Compound, Space group, Case, Theory, Remark, Result
alpha-quartz GeO2, P3121, "N–Y defect pair (N_O–Y_Ge), charge +1, spin 1/2, about C1 symmetry, nucleus: Y with 5 O at 2.05 to 2.81 Å and 1 N at 2.37 Å, part of the defect, 2.37 Å from the atom with the most spin", HSE, "a lower, rearranged state exists", Voronoi spin population of the atom 0.005 electrons; site-projected net spin of s character (PAW sphere) -0.001 electrons; N_p↑ − N_p↓ in the atom's PAW sphere -0.001 electrons; d-orbital spin population in the atom's PAW sphere 0.001 electrons; f-projected spin magnetization within the atom's PAW sphere 0.002 electrons
zinc-blende SiGe, F-43m, "Ag on Si's site, an ordered alloy, charge -2, spin 1/2, about C1 symmetry, nucleus: Ge with 4 Si at 2.40 to 2.41 Å, 3.89 Å from the atom with the most spin", PBEsol on HSE06 geometries, -, Voronoi spin population of the atom 0.027 electrons
alpha-quartz SiO2, -, "Zr–Cu defect pair (Zr_Si–Cu_i), charge +2, spin 1/2, about C1 symmetry, nucleus: Si with 4 O at 1.59 to 1.66 Å, 2.82 Å from the atom with the most spin", r2SCAN on HSE06 geometries, -, Voronoi spin population of the atom 0.001 electrons
HfZrO4, Pc, "F–La defect pair (F_O–La_Hf), polar orthorhombic phase, Hf and Zr in alternate (001) planes, charge -1, spin 1/2, on the O site with 1 Hf and 2 Zr at a mean 2.11 Å, about C1 symmetry, nucleus: Zr with 6 O at 2.10 to 2.40 Å and 1 F at 2.16 Å, with the most spin", r2SCAN on HSE06 geometries, -, Voronoi spin population of the atom 0.391 electrons
hexagonal La2O3, -, "F–vacancy defect pair (F_O–V_O), charge -1, spin 1, on the O site with 6 La at a mean 2.73 Å and the O site with 4 La at a mean 2.39 Å, about Cs symmetry, nucleus: La with 7 O at 2.32 to 2.75 Å, 6.62 Å from the atom with the most spin, mean of 2 alike", HSE, -, Voronoi spin population of the atom 0.004 electrons; d-orbital spin population in the atom's PAW sphere 0.003 electrons; f-projected spin magnetization within the atom's PAW sphere 0.001 electrons
m-HfO2, -, "Sn–Zr defect pair (Sn_Hf–Zr_Hf), charge -1, spin 1/2, about C1 symmetry, nucleus: Sn with 6 O at 2.07 to 2.36 Å, part of the defect and with the most spin", DD-PBE0 on HSE06 geometries, this charge is never the stable one, Voronoi spin population of the atom 0.404 electrons
4H-SiC, P63mc, "Cl on C's site next to Mg on Si's site, 4H polytype, charge 0, spin 1/2, on the hexagonal site of C and the quasi-cubic site of Si, about C1 symmetry, nucleus: C with 4 Si at 1.88 to 1.90 Å, 4.39 Å from the atom with the most spin", r2SCAN on HSE06 geometries, -, Voronoi spin population of the atom 0.016 electrons
diamond cubic Si, Fd-3m, "Au on Si's site next to Se on Si's site, charge +2, spin 1/2, about Cs symmetry, nucleus: Si with 3 Si at 2.32 to 2.38 Å and 1 Au at 2.43 Å, 4.04 Å from the atom with the most spin, mean of 2 alike", DD-PBE0 on HSE06 geometries, -, Voronoi spin population of the atom 0.071 electrons
GaAs, -, "Ga–H defect pair (Ga_As–H_i), charge 0, spin 1/2, about Cs symmetry, nucleus: Ga with 4 As at 2.45 to 2.47 Å, 6.22 Å from the atom with the most spin, mean of 2 alike", HSE, -, Voronoi spin population of the atom 0.017 electrons; site-projected net spin of s character (PAW sphere) 0.002 electrons; N_p↑ − N_p↓ in the atom's PAW sphere 0.012 electrons; d-orbital spin population in the atom's PAW sphere 0.003 electrons
rutile SnO2, P42/mnm, "N–Zn defect pair (N_O–Zn_Sn), charge +2, spin 1/2, about C1 symmetry, nucleus: Sn with 6 O at 2.03 to 2.30 Å, 3.34 Å from the atom with the most spin", HSE, -, Voronoi spin population of the atom 0.002 electrons; site-projected net spin of s character (PAW sphere) 0.001 electrons; N_p↑ − N_p↓ in the atom's PAW sphere 0.001 electrons; d-orbital spin population in the atom's PAW sphere 0.001 electrons
alpha-Al2O3, R-3c, "C–Ga defect pair (C_Al–Ga_Al), charge +3, spin 1, about C1 symmetry, nucleus: Al with 6 O at 1.83 to 2.00 Å, 3.26 Å from the atom with the most spin", HSE, -, Voronoi spin population of the atom -0.009 electrons; site-projected net spin of s character (PAW sphere) -0.003 electrons; N_p↑ − N_p↓ in the atom's PAW sphere -0.005 electrons; d-orbital spin population in the atom's PAW sphere -0.001 electrons
C-type Y2O3, -, "Ca–Hf defect pair (Ca_Y–Hf_Y), charge +1, spin 1/2, on the Y site with 6 O at a mean 2.28 Å and the Y site with 6 O at a mean 2.28 Å, about C1 symmetry, nucleus: Hf with 6 O at 2.06 to 2.21 Å, part of the defect, 5.6 Å from the atom with the most spin", HSE, -, Voronoi spin population of the atom 0.000 electrons
C, Fd-3m, "substitutional Co (Co_C), charge -1, spin 1, about C3v symmetry, nucleus: C with 4 C at 1.54 to 1.56 Å, 2.94 Å from the atom with the most spin, mean of 3 alike", r2SCAN on HSE06 geometries, -, Voronoi spin population of the atom 0.013 electrons
anatase TiO2, I41/amd, "vanadium at the Ti position, charge 0, spin 1/2, about Cs symmetry, nucleus: Ti with 6 O at 1.90 to 1.99 Å, 3.77 Å from the atom with the most spin, mean of 2 alike", DD-PBE0 on HSE06 geometries, -, Voronoi spin population of the atom 0.006 electrons
HfSiO4, I41/amd, "N–N defect pair (N_O–N_O), charge -1, spin 1/2, about C1 symmetry, nucleus: O with 1 Si at 1.63 Å and 2 Hf at 2.12 to 2.25 Å, 2.81 Å from the atom with the most spin", r2SCAN on HSE06 geometries, this charge is never the stable one, Voronoi spin population of the atom 0.017 electrons
MgO, -, "Nb at the Mg position (Nb_Mg), charge 0, spin 3/2, about Oh symmetry, nucleus: Nb with 6 O at 2.21 Å, part of the defect and with the most spin", r2SCAN on HSE06 geometries, -, Voronoi spin population of the atom 2.184 electrons